PBEsol+DMFT at 600 K with a fixed double counting run on CrRu4Ga2Al [I4mm], double counting: fixed, kelvin: 600 finished: magnetic-ion share of the DMFT DOS at the gap edge where that share is smaller (0 if gapless or if a wide band sets the gap) = 0.00 %
PBEsol+DMFT at 600 K with a fixed double counting run on Ta2W3Mo2 [R-3m] finished: magnetic-ion share of the DMFT DOS at the gap edge where that share is smaller (0 if gapless or if a wide band sets the gap) = 0.00 %
r2SCAN+DMFT at 600 K with U = 7.3 eV, J = 0.83 eV and a fixed double counting run on NaSc2Ti2VN6 [P-3m1], u: 7.3, j: 0.83, double counting: fixed, bands: r2scan, kelvin: 600 finished: magnetic-ion share of the DMFT DOS at the gap edge where that share is smaller (0 if gapless or if a wide band sets the gap) = 0.00 %
PBEsol+DMFT at 600 K with a fixed double counting run on Ni2Pd6B [Fm-3m], double counting: fixed, bands: pbesol, kelvin: 600 finished: magnetic-ion share of the DMFT DOS at the gap edge where that share is smaller (0 if gapless or if a wide band sets the gap) = 0.00 %
r2SCAN+DMFT at 600 K run on Ba3Fe2Sc2Si2O5 [I4/mmm], double counting: following, bands: r2scan, kelvin: 600 finished: magnetic-ion share of the DMFT DOS at the gap edge where that share is smaller (0 if gapless or if a wide band sets the gap) = 0.00 %
r2SCAN+DMFT at 600 K with a fixed double counting run on Mg4Co2Pd5Sb4 [P-42m], double counting: fixed, bands: r2scan, kelvin: 600 finished: magnetic-ion share of the DMFT DOS at the gap edge where that share is smaller (0 if gapless or if a wide band sets the gap) = 0.00 %
PBEsol+DMFT at 600 K run on B1 manganous oxide, double counting: following, kelvin: 600 finished: magnetic-ion share of the DMFT DOS at the gap edge where that share is smaller (0 if gapless or if a wide band sets the gap) = 0.00 %
r2SCAN+DMFT at 600 K with a fixed double counting run on NbVSe8 [P422], double counting: fixed, bands: r2scan, kelvin: 600 finished: magnetic-ion share of the DMFT DOS at the gap edge where that share is smaller (0 if gapless or if a wide band sets the gap) = 0.00 %
r2SCAN+DMFT at 300 K with a fixed double counting run on Ca7LaCo8N8 [P-4m2], double counting: fixed, bands: r2scan, kelvin: 300 finished: magnetic-ion share of the DMFT DOS at the gap edge where that share is smaller (0 if gapless or if a wide band sets the gap) = 0.00 %
r2SCAN+DMFT at 600 K with a fixed double counting run on KCaFeRu3P4 [Pmm2], double counting: fixed, bands: r2scan, kelvin: 600 finished: magnetic-ion share of the DMFT DOS at the gap edge where that share is smaller (0 if gapless or if a wide band sets the gap) = 0.00 %
PBEsol+DMFT at 600 K with a fixed double counting run on Co4Ga [I4/m], double counting: fixed, bands: pbesol, kelvin: 600 finished: magnetic-ion share of the DMFT DOS at the gap edge where that share is smaller (0 if gapless or if a wide band sets the gap) = 0.00 %
PBEsol+DMFT at 600 K with a fixed double counting run on MgCoCu [Imma], double counting: fixed, bands: pbesol, kelvin: 600 finished: magnetic-ion share of the DMFT DOS at the gap edge where that share is smaller (0 if gapless or if a wide band sets the gap) = 0.00 %